First-principles data

## Al5In3N4P4 [Cm]
GGA-PBE results
average distance between In and its 2 nearest neighbours: 2.219 angstrom
average distance between Al and its 2 nearest neighbours: 1.987 angstrom